At the r2SCAN level, an In atom (bonded to 6 O; 3.18 Å from the defect) at interstitial H (charge -1; as a hydroxyl; nearest metals Ga at 2.6 Å, Zn at 2.6 Å, Zn at 2.8 Å, In at 2.9 Å and In at 3.1 Å) in InGaZnO$_{4}$ with an amorphous structure (remark: such values missed their lab check, which had only other elements; a learned potential made the glass; metals trap two of the electrons, and in HSE06 such forms are almost never as stable as charge +1) shows a ¹¹⁵In quadrupolar coupling constant C_Q of 122 MHz and a quadrupolar asymmetry parameter η$_{Q}$ of 0.70.